CaZrHf$_2$O$_7$ (space group C2), under biaxial strain of -1% in the (001) plane
functional: HSE06
lowest Γ-point phonon frequency excluding acoustic modes (imaginary reported as negative): 47.03 cm⁻¹

KNaMgTe2 (space group I-4m2)
functional: PBEsol
lowest Γ-point phonon frequency excluding acoustic modes (imaginary reported as negative): 41.82 cm⁻¹
average electronic part of the relative permittivity: 5.172
n$_∞$ (orientational average): 2.274

AuGaSe$_2$ (space group I$\bar{4}$2d)
functional: PET-MAD-S 1.6 (machine-learned potential)
lowest Γ-point phonon frequency excluding acoustic modes (imaginary reported as negative): -30.42 cm⁻¹

Sr$_2$CaPd$_3$Si$_6$ (space group C2/m)
functional: HSE06
lowest Γ-point phonon frequency excluding acoustic modes (imaginary reported as negative): 69.44 cm⁻¹

Pb$_2$ZnSnSe$_4$ (space group R$\bar{3}$m)
functional: PBEsol
lowest Γ-point phonon frequency excluding acoustic modes (imaginary reported as negative): 29.23 cm⁻¹

HgZn4Se2Te3 (space group R3m), -2.4% uniaxial strain along [11-20]
functional: PET-OMat-S+D3(BJ) (machine-learned potential)
lowest Γ-point phonon frequency excluding acoustic modes (imaginary reported as negative): 13.84 cm⁻¹

TaNbWMo (space group I4/mmm), under biaxial strain of -1% in the (001) plane
functional: r2SCAN
lowest Γ-point phonon frequency excluding acoustic modes (imaginary reported as negative): 121.8 cm⁻¹

YPd2Sn (space group Fm-3m)
functional: AM05
lowest Γ-point phonon frequency excluding acoustic modes (imaginary reported as negative): 68.08 cm⁻¹

Y$_2$LuFeO (space group P4/mmm), at 15 GPa
functional: PBEsol
lowest Γ-point phonon frequency excluding acoustic modes (imaginary reported as negative): 80.07 cm⁻¹

NaSrAlH$_6$ (space group F$\bar{4}$3m)
functional: r2SCAN
lowest Γ-point phonon frequency excluding acoustic modes (imaginary reported as negative): 68.11 cm⁻¹
average electronic part of the relative permittivity: 3.567
n$_∞$ (orientational average): 1.889
optical birefringence (extraordinary minus ordinary): 0.000

Sn$_2$CGe (space group P6$_3$mc), under biaxial strain of -3.6% in the (10$\bar{1}$0) plane
functional: PET-OMat-S (machine-learned potential)
lowest Γ-point phonon frequency excluding acoustic modes (imaginary reported as negative): 20.65 cm⁻¹

Zn2BiS (space group R-3m)
functional: r2SCAN
lowest Γ-point phonon frequency excluding acoustic modes (imaginary reported as negative): 55.00 cm⁻¹